Compound  Space group  Method  Average volume per atom [Å^3/atom]
ordered Sn₀.₄Ge₀.₆  R3m  GFN1-xTB (tight binding)  28